Computed values

formula, case, method, remark, log10[uptake rate on Ru(0001) / uptake rate on SiO2] at 150 °C, log10[uptake rate on Ru(0001) / uptake rate on SiO2] at 250 °C, log10[uptake rate on Ru(0001) / uptake rate on SiO2] at 350 °C
bare Ru(0001) versus amorphous SiO2 with 4.1 OH per nm², "initial uptake of AlCl3 with no inhibitor, precursor at 10 Pa", transition-state theory on rev-vdW-DF2//r2SCAN+rVV10 (no better than guessing on published processes), "this method missed its lab check on sticking probabilities; first steps on ideal surfaces, not a film's selectivity; one patch of a glass that a learned potential made; the reference surface relaxed to a lower form; the slab has a lower form; this approach missed its lab check on selectivity; uptake on Ru(0001) may be too high; uptake on SiO2 may be too high", 0.0, 0.0, 0.0